formula  symmetry  case  theory  result
VZr2N  #194  at the lattice parameters of Zr2AlN  DFT-PBE  density of states within about 0.2 eV of the Fermi level 0.918 states/eV per atom; spin polarisation near the Fermi level 26.81 %; largest spin moment on one atom 1.371 μB
Sn2HfS6  #12  pressure: 3 GPa  PBE+D3(BJ)  calculated smallest direct gap 0.704 eV